DFT results

Compound  Space group  Functional  Remark  Magnetic moment per atom [Bohr magnetons per atom]
Cu$_{16}$GaB$_{15}$S$_{32}$  P$\bar{4}$  r²SCANh  -  0.00
Ir$_3$Sn$_7$  Im$\bar{3}$m  DFT (LDA)  -  0.00
Li$_3$Mg$_6$TiTaO$_{12}$  F222  DFT-r2SCAN  -  0.00
Ni$_3$As  Cmcm  DFT-r2SCAN  the magnetic order is undecided  0.06
SrMn$_{11}$SeS$_{11}$  Cm  DFT-HSE06  the magnetic order is undecided  0.21
CoCu$_{10}$Si  I4/mmm  DFT-r2SCAN  -  0.00
Sr11YTi8O28  Cm  r²SCAN+rVV10  -  0.00
MoFeO4Cl  P4/nmm  r²SCAN+U+rVV10  -  0.00